Computed values

r2SCAN+rVV10 run on LiTl2AgTe2 (lithium thallium silver telluride) (P-4m2, no. 115) finished: volume = 29 Å³ per atom
PBE run on FeCo2P (I-4) finished: density = 7.78 g/cm³, energy above competing phases = 65 meV/atom, cohesive energy = 4.99 eV/atom, states at Fermi level = 0.79 per eV per atom
HSE06, on r2SCAN's cells run on K3As7 (potassium arsenide) (R3, no. 146) finished: HSE06 gap's slope with pressure = -26.4 meV per GPa
HSE06 run on tetradymite-type Bi2Te2Se (R-3m, no. 166) finished: calculated least direct gap = 0.76 eV; vs experiment: band gap = 0.3 eV (n-type)
r2SCAN+rVV10 run on TaBS (P-3m1, no. 164) finished: density = 8.83 g/cm³, energy above competing phases = -35 meV/atom, cohesive energy = 6.95 eV/atom, states at Fermi level = 0.15 per eV per atom
r2SCAN+rVV10 run on Be3HCl5 (Cc, no. 9) finished: magnetic moment = 0.0 μB per atom
HSE06 run on AlRuO4 (aluminum ruthenium oxide) (I4_1md, no. 109) finished: calculated least direct gap = 1.46 eV
r2SCAN+U run on Mn2(SO4)3 (P21/c) (remark: the magnetic order is undecided) finished: largest atomic moment = 3.39 μB, magnetisation = 0.45 T
r2SCAN+rVV10 run on K3GdF6 (P-3m1) finished: formation energy = -3.6 eV per atom
HSE06 run on ThI2Cl2 (I4_1md, no. 109) finished: calculated band gap = 3.4 eV
r2SCAN+rVV10 run on Tl2ScInTe4 (I-42m) finished: density = 6.81 g/cm³, energy above competing phases = 78 meV/atom, cohesive energy = 3.40 eV/atom
r2SCAN+rVV10 run on ordered In0.2Al0.8As (Cc, no. 9) finished: formation energy = -0.5 eV per atom